Simulation summary

We ran DD-r²SCAN on Pt on Si's site next to interstitial H in diamond cubic Si [Fd-3m] (net spin 0 μB at charge +1 and 1 μB at charge 0) (remark: such barriers missed their lab check, and real ones can be far lower) and found that its Marcus activation energy for electron capture by the defect in charge state +1 is 0.85 eV.
When a gold-for-silicon substitution (Au$_{\mathrm{Si}}$) in 4H-SiC (on the hexagonal site of Si, net spin 3 μB at charge 0 and 2 μB at charge -1) is calculated with HSE06 (remark: such barriers missed their lab check, and real ones can be far lower), the Marcus activation energy for electron capture by the defect in charge state 0 is 1.69 eV, the E$_b$,p (classical, CC diagram, q = -1 before capture) is 1.72 eV and the E$_b$ (Marcus), hole capture, q = -1 is 1.55 eV.
When a copper-for-hafnium substitution (Cu$_{\mathrm{Hf}}$) in m-HfO$_2$ (net spin 1 μB at charge -2 and 0 μB at charge -3) is calculated with HSE06 (remark: the host also self-traps holes; such barriers missed their lab check, and real ones can be far lower), the E$_b$ (Marcus), hole capture, q = -3 is 2.41 eV.